Calculated properties

Compound & Symmetry & Case & Functional & Result \\
\hline
Pt$_{5}$SnP & P4/mmm, No. 123 & Ir atom occupying a Pt lattice site (11-fold site), 1 in 20 & PBEsol & average DOS within approximately ±0.4 eV of the Fermi level 0.329 states/eV per atom \\
MgTiAu4 & P4/mmm & - & r2SCAN & ΔE$_{f}$ -0.46 eV/atom \\
HfZrN$_{2}$ & P$\bar{6}$m2, No. 187 & - & PBEsol & bulk modulus B 271 GPa \\
ScCo$_{2}$Al & Pm$\bar{3}$m, No. 221 & - & PBEsol & volume 12.9 Å³/atom \\
Ti3Mo2Pt & Cmmm & (010) surface, 13.2 Å film & HSE06 & average DOS within approximately ±0.2 eV of the Fermi level 0.740 states/eV per atom \\
Y$_{2}$RuCo & Fm$\bar{3}$m, No. 225 & (110) face, 9.4 Å film & PBEsol & electron work function 3.56 eV \\
TaNiSi & R-3m & - & MACE-MPA-0 (machine-learned potential) & frequency of the lowest Γ-point optical mode (negative values denote imaginary frequencies) 72.67 cm-1 \\
brownmillerite-type Ca$_{2}$Al$_{2}$O$_{5}$ & - & - & DD-RSH-CAM & calculated largest energy gap near the Fermi level 7.182 eV; calculated highest occupied to lowest unoccupied eigenvalue gap 7.182 eV \\